Computed values

[HSE06-D3(BJ)//r²SCAN+rVV10] H/Si(001)-(2×1) with rebonded SB-type steps, reaction SnH4(g) + H* → SnH3* + H2(g) (exchange with a surface group; the two bonds swap partners) at a surface Si atom that is rebonded to a step, in-plane supercell area 4.73 nm² (remark: not checked against measurements): E_ads of the unreacted molecule (negative = bound) = -0.37 eV, ΔE_rxn from the separated reactants to the separated products = -0.60 eV, E(adsorbed products) − E(separated reactants), before desorption = -0.63 eV, desorption energy of the volatile product = 0.04 eV
[RPBE//r²SCAN+rVV10] α-cristobalite SiO₂(101) with single silanols (one OH per surface Si) at 4.9 per nm², reaction O-Hf(NEtMe)3* + NH3 → O-Hf(NH2)(NEtMe)2* + HNEtMe (co-reactant's ligand exchange; following O-H* + Hf(NEtMe)4 → O-Hf(NEtMe)3* + HNEtMe; the grafted Hf is bonded to one O and one OH of the surface), in-plane supercell area 1.63 nm² (remark: not checked against measurements): E_ads of the unreacted molecule (negative = bound) = -0.28 eV, E_rxn at the most stable site found (separated products vs. separated reactants) = -0.64 eV